## Ba3PdAs2 (Pnma)
r2SCAN results
r²SCAN energy gap without spin-orbit interaction: 0.45 eV

## monoclinic CsH6LiOs (Cm)
r2SCAN results
r²SCAN energy gap without spin-orbit interaction: 1.12 eV

## C16H19BrN2O (P-1)
r2SCAN results
r²SCAN energy gap without spin-orbit interaction: 3.48 eV

## monoclinic AgBr3LiRb (P21/m)
r2SCAN results
r²SCAN energy gap without spin-orbit interaction: 3.12 eV

## orthorhombic BiO4V
r2SCAN results
r²SCAN energy gap without spin-orbit interaction: 2.79 eV

## monoclinic C10H10F2N6O6 (P21/c)
r2SCAN results
r²SCAN energy gap without spin-orbit interaction: 3.44 eV

## orthorhombic ordered Rb0.5Na0.5CuI2 (I222)
r2SCAN results
r²SCAN energy gap without spin-orbit interaction: 2.72 eV

## rhombohedral Cs2H6O6Si (R-3)
r2SCAN results
r²SCAN energy gap without spin-orbit interaction: 4.96 eV

## monoclinic NbO5Sb (C2/c)
r2SCAN results
r²SCAN energy gap without spin-orbit interaction: 2.72 eV

## hexagonal ordered Ba0.5Sr0.5NiO3 (P-6m2)
r2SCAN results
r²SCAN energy gap without spin-orbit interaction: 1.66 eV

## SrBi2Se4 (Cmcm)
r2SCAN results
r²SCAN energy gap without spin-orbit interaction: 0.99 eV

## monoclinic I4NaO12Y (Cc)
r2SCAN results
r²SCAN energy gap without spin-orbit interaction: 3.69 eV

## tetragonal CaO10Si4Sn (P4/ncc)
r2SCAN results
r²SCAN energy gap without spin-orbit interaction: 3.91 eV

## orthorhombic AgAlSe4Sn (Imma)
r2SCAN results
r²SCAN energy gap without spin-orbit interaction: 0.30 eV
expt.: AgAlSe4Sn (tetragonal): band gap 1.85 eV

## Cs2Na2ThO4 (C2/m)
r2SCAN results
r²SCAN energy gap without spin-orbit interaction: 2.78 eV

## tetragonal Ba2OP2Sr2 (I4/mmm)
r2SCAN results
r²SCAN energy gap without spin-orbit interaction: 0.91 eV

## orthorhombic BaPbSe2 (Pmm2)
r2SCAN results
r²SCAN energy gap without spin-orbit interaction: 1.43 eV

## K5BaH7 (Cmcm)
r2SCAN results
r²SCAN energy gap without spin-orbit interaction: 3.26 eV

## tetragonal ordered RbNaTe0.5S0.5 (P4mm)
r2SCAN results
r²SCAN energy gap without spin-orbit interaction: 2.57 eV

## orthorhombic H4PdSr2 (Pnma)
r2SCAN results
r²SCAN energy gap without spin-orbit interaction: 2.07 eV

## Rb5NaO2Se (P4/mmm)
r2SCAN results
r²SCAN energy gap without spin-orbit interaction: 0.91 eV

## monoclinic CdHg2Te3 (Cc)
r2SCAN results
r²SCAN energy gap without spin-orbit interaction: 0.09 eV

## rhombohedral Cd2HgO3 (R-3m)
r2SCAN results
r²SCAN energy gap without spin-orbit interaction: 0.43 eV

## monoclinic C16H10O4 (P21/c)
r2SCAN results
r²SCAN energy gap without spin-orbit interaction: 1.98 eV